When a vacuum-separated HfO2 (100) slab containing 6 cation planes and constructed from the antipolar orthorhombic structure (space group Pbca) (Miller indices referred to a 10.0 × 5.2 × 5.0 Å cell, under +1.5% biaxial strain, clean surfaces) is calculated with r2SCAN on r2SCAN+rVV10 geometries (remark: not checked against measurements), the energy of the corresponding bulk at the same strain with respect to unstrained monoclinic (P21/c) bulk is 59.3 meV per cation.

We ran one-shot HSE06 on r2SCAN+rVV10 orbitals and geometries on a Pbcn Hf0.5Zr0.5O2 (100) slab in vacuum (6 cation layers) ((hkl) in the 4.9 × 5.7 × 5.2 Å cell setting, Hf/Zr ordered in alternate planes, in-plane ε_xx = ε_yy = -1.5%, no adsorbates) (remark: not checked against measurements) and found that its energy of the corresponding bulk at the same strain with respect to unstrained monoclinic (P21/c) bulk is 97.2 meV per cation.

When a free-standing (100) film of 6 cation layers cut from polar orthorhombic (Pca21) ZrO2 (polar axis c, at +3% biaxial strain, bare) is calculated with one-shot HSE06 on r2SCAN+rVV10 orbitals and geometries (remark: not checked against measurements), the energy of the corresponding bulk at the same strain with respect to unstrained monoclinic (P21/c) bulk is 154.4 meV per cation.